First-principles data

Within HSE06, Mg substituting for Ga adjacent to Zn substituting for Ga (MgGa–ZnGa) in zinc blende GaP (charge -1, spin 1/2, about Cs symmetry, nucleus: P with 2 Ga at 2.32 Å, 1 Zn at 2.36 Å and 1 Mg at 2.52 Å, with the most spin) (remark: probably depends on the cell's size; the isotropic part lacks core polarization) is found to have an A_iso(³¹P) of 61.0 MHz and an axial hyperfine parameter b of phosphorus-31 (with A∥ = a + 2b) of 117 MHz. Within HSE06, Mg substituting for In adjacent to a P-site vacancy (MgIn–VP) in zinc blende InP (charge +1, spin 1/2, about C3v symmetry, nucleus: P with 4 In at 2.55 to 2.56 Å, 6.31 Å from the atom with the most spin, mean of 6 alike) (remark: this charge is never the stable one; the isotropic part lacks core polarization) is found to have an A_iso(³¹P) of 13.7 MHz and an axial hyperfine parameter b of phosphorus-31 (with A∥ = a + 2b) of 1.21 MHz.